{"formula": "triclinic ordered Mg0.2Cd0.2Hg0.6O", "sg": "P1", "xc": "PBEsol", "remark": "doubtful: the cell and its end members may not have kept one structure", "energy of mixing from MgCd4O5 and MgHg4O5 in the I-4 structure [meV/atom]": -7.345}
{"formula": "triclinic ordered Mg0.2Cd0.6Hg0.2O", "sg": "P1", "xc": "r2SCAN", "remark": "doubtful: the cell and its end members may not have kept one structure", "energy of mixing from MgCd4O5 and MgHg4O5 in the I-4 structure [meV/atom]": -2.585}